## IrRh2Co3 [Cm], +6.75% shear strain between [010] and [001]
DFT (r2SCAN) results
density of states within about 0.2 eV of the Fermi level: 0.965 states/eV per atom
spin polarisation near the Fermi level: -19.55 %
largest spin moment on one atom: 2.109 μB

## NbMoSe2Te2, sheet, -1.5% biaxial strain in its plane
r²SCAN+rVV10 results
density of states within about 0.2 eV of the Fermi level: 0.423 states/eV per atom